{"compound": "BaP2Rh5", "space_group": "No. 71", "system": "(001) surface", "method": "r2SCAN", "work function φ [eV]": 2.6}
{"compound": "N3Sc2Zr", "space_group": "No. 139", "system": "(110) surface", "method": "r2SCAN", "E_ad (intact NH3, r2SCAN) [eV]": -0.73}
{"compound": "VMoC", "space_group": "P3m1", "method": "the RPA on formation and cohesion (on r2SCAN's orbitals)", "energy of formation from the elements within the RPA [eV atom⁻¹]": -0.34}
{"compound": "La2Sn5", "space_group": "Cmmm", "system": "(131) surface", "method": "r2SCAN", "work function φ [eV]": 3.7}
{"compound": "Se3Sn", "space_group": "No. 63", "method": "rev-vdW-DF2", "theoretical band-gap energy [eV]": 0.0}
{"compound": "InLa4Te3", "space_group": "No. 139", "method": "r2SCAN+rVV10", "elongation of the equilibrium morphology": 1.03, "ECS flatness": 1, "weighted surface energy of the Wulff shape [J/m2]": 0.67, "E_f of a 5 nm nanoparticle [eV atom⁻¹]": -1.347}
{"compound": "Ag2Ga2HfZr", "space_group": "No. 187", "system": "(10-12) surface", "method": "r2SCAN", "remark": "on the Ag side of (10−12), N next to Hf, H to Ag and Hf", "r²SCAN barrier height ΔE‡ for dissociating adsorbed NH3 [eV]": 0.85, "DFT-r2SCAN transition-state energy for bond cleavage in NH3 [eV]": -0.538, "E_ads(dissociated NH3, adjacent fragments, r2SCAN) [eV]": -1.77}
{"compound": "KNa2BN2", "space_group": "I4/mmm", "method": "r2SCAN", "mean atomic volume [Å³ per atom]": 15}
{"compound": "H2K3NO3Si", "space_group": "No. 2", "method": "r2SCAN", "single-particle level of the hole polaron measured from the VBM [eV]": 2.04, "self-trapping energy of the hole polaron [eV]": 0.837}
{"compound": "Cu2MgSnTe4", "space_group": "No. 82", "method": "the study of doping limits (r2SCAN, against HSE06's band edges)", "p-type pinning energy relative to the VBM [eV]": 0.05, "n-type doping limit below the CBM [eV]": 0.293}
{"compound": "K2MgO4Sn", "space_group": "No. 82", "method": "r2SCAN", "theoretical density [g cm⁻³]": 3.52, "energy relative to competing phases [meV per atom]": 48, "atomization energy per atom [eV atom⁻¹]": 4.29}
{"compound": "O9Se3Tl2", "space_group": "No. 14", "method": "HSE06", "theoretical lowest direct bandgap [eV]": 3.67}
{"compound": "Hf5MgN5", "space_group": "No. 12", "method": "r2SCAN", "B_0 [GPa]": 230}
{"compound": "Ba3In2O16P4", "space_group": "No. 14", "system": "(010) surface", "method": "r2SCAN", "valence band maximum below the vacuum level [eV]": 6.2}
{"compound": "Fe4Li9Na8O16", "space_group": "No. 1", "method": "r2SCAN+U", "maximum local magnetic moment [μB]": 3.69, "J_s [T]": 0.00, "energy of the lowest non-ferromagnetic order relative to the ferromagnetic state [meV per magnetic atom]": -2}
{"compound": "Si2Te", "space_group": "No. 2", "method": "r2SCAN+U+rVV10", "magnetization M [μB per atom]": 0.0}
{"compound": "CdO6TeTi", "space_group": "No. 149", "method": "r2SCAN", "remark": "no self-trapped carrier was found", "electron self-trapping energy [eV]": 0.00, "energy gain from electron self-localization on a metal or metalloid atom [eV]": 0.00}
{"compound": "CuEr3S7Sn", "space_group": "No. 173", "method": "r2SCAN+rVV10", "remark": "4f levels left out", "theoretical band-gap energy [eV]": 1.8}
{"compound": "IrZn3", "space_group": "No. 221", "method": "r2SCAN", "theoretical density [g cm⁻³]": 11.86, "energy relative to competing phases [meV per atom]": 47, "atomization energy per atom [eV atom⁻¹]": 3.11, "N(E_F) [per eV per atom]": 0.38}
{"compound": "Sc8Te", "space_group": "No. 139", "system": "(310) surface", "method": "r2SCAN", "surface energy γ [J/m2]": 1.1}
{"compound": "CdGaSbTe", "space_group": "No. 31", "method": "HSE06+D3", "magnetization M [μB per atom]": 0.0}
{"compound": "F12P4Pd", "space_group": "No. 217", "method": "r2SCAN+rVV10", "theoretical density [g cm⁻³]": 2.91, "energy relative to competing phases [meV per atom]": 13, "atomization energy per atom [eV atom⁻¹]": 4.18}
{"compound": "PtSc4Te", "space_group": "No. 62", "method": "HSE06", "theoretical band-gap energy [eV]": 0.0}
{"compound": "Ba3ClFIn2O5", "space_group": "No. 107", "method": "r2SCAN", "shear modulus G [GPa]": 24, "Young's modulus of elasticity [GPa]": 64}